Calculated properties

r2SCAN gives YZrRu2 [Fm-3m, #225] a V/N of 18.3 Å³ per atom.
r2SCAN predicts that Pd6AgZn2 [Fmmm] has a V/N of 14.8 Å³ per atom.
r2SCAN+rVV10 predicts that Ca2AgPaS5 [Cmc21, #36] has a V/N of 25.0 Å³ per atom.
r2SCAN gives TaRhGe [F-43m, #216] a V/N of 17.4 Å³ per atom.